Calculated properties

Q: What does r2SCAN+rVV10 give for the etch step (*O)3Si(NH2) + HCl(g) → (*O)2SiCl(NH2) + *OH (HCl breaking the Si-O back bond) on NH2-terminated α-cristobalite SiO2(101) at 4.9 NH2 nm⁻² (periodic slab with a lateral area of 1.63 nm²) (remark: the surface is metastable, as it has a lower form; so low a frequency is only rough)?
A: The lower limit of the transition-state imaginary vibrational frequency is 65 cm^-1.